Simulation summary

r²SCAN predicts that RbTl4F12 (Im-3m) has a nearest neighbours (Tl–F) of 2.20 Å and a nearest neighbours (Rb–F) of 2.98 Å.